orthorhombic TaNbNi₆ [Pmm2], +1.5% biaxial strain in the (100) plane, other dimensions held | SevenNet-l3i5 (machine-learned potential) | energy difference ΔE with respect to the unstrained lattice 7.875 meV atom⁻¹ | avg. in-plane stress (+ = tension) 6.527 GPa
Ga7AlN8 [P3m1], -2% biaxial strain in the (0001) plane | MACE-MPA-0 (machine-learned potential) | energy difference ΔE with respect to the unstrained lattice 11.83 meV atom⁻¹ | avg. in-plane stress (+ = tension) -8.490 GPa